Calculated properties

Task: estimate the r2SCAN result for CuMoO4 in P-1, triclinic (300 K).
Answer: median velocity of phonons carrying heat along the worst-conducting direction 1.5 km s⁻¹ and κ-weighted median phonon lifetime for transport along the least conductive direction 5.0 ps

Task: estimate the r2SCAN result for Pd(SeO3)2 in P21/c (at 600 K).
Answer: median velocity of phonons carrying heat along the worst-conducting direction 1.8 km s⁻¹ and κ-weighted median phonon lifetime for transport along the least conductive direction 13 ps

Q: What does r2SCAN give for RbCr5Se8 in C2/m (at 600 K)?
A: The median group velocity of heat-carrying phonons along the direction of highest thermal conductivity is 1.5 km s⁻¹ and the median lifetime of heat-carrying phonons along the direction of highest thermal conductivity is 2.3 ps.

Q: What does r2SCAN+rVV10 give for Mo2TeSeS2 in P3m1, trigonal (600 K)?
A: The median group velocity of heat-carrying phonons along the direction of highest thermal conductivity is 2.6 km s⁻¹ and the median lifetime of heat-carrying phonons along the direction of highest thermal conductivity is 14 ps.